Computed values

At the r²SCAN+rVV10 level, B1 MgO with 2 substitutional Cd on the Mg sublattice per 16-formula-unit supercell (one quasi-random cell, stress-free, space group Fmmm) (remark: not checked against measurements) shows a mean bond length of Cd of 2.248 Å, a shortest bond of Cd of 2.236 Å, an effective coordination number of Cd of 6, a largest displacement of Cd from its ideal site of 0.01 Å, a mean bond length of Mg of 2.114 Å and a shortest bond of Mg of 2.012 Å.